formula	case	method	remark	result
Be diffusion along the Rh(111)/Ti-terminated TiN(111) coincidence interface	matched at 16:13 surface cells, rotated by 13.9°, TiN strained by -0.4% and -0.4%	DFT-PBEsol	the same calculation in r2SCAN missed its lab check; an idealized interface; metastable, as the host can rebuild around the defect	migration energy of the Be–vacancy pair on Rh sites along [-101] 1.73 eV; migration energy of the Be–vacancy pair on Rh sites along [1-21] 1.73 eV
Be diffusion in fcc Rh (bulk)	-	DFT-PBEsol	the same calculation in r2SCAN missed its lab check	E_m of the Be–vacancy complex on Rh sites 1.32 eV; migration barrier of the Be interstitial or interstitialcy 2.37 eV